First-principles data

[HSE06+D3] WMoSe4 (Pm): volume = 18.9 Å³/atom
[r²SCAN] BeCN2 (Pbcm): volume = 9.6 Å³/atom
[r²SCAN] NiMnO2 (R-3m): volume = 9.8 Å³/atom
[r²SCAN+rVV10] Ba2Pt3Ge3 (P63/mcm): volume = 26.6 Å³/atom